1. orthorhombic Br6CsDyLiRb (No. 47): PBEsol formation energy from the elements -1.89 eV atom⁻¹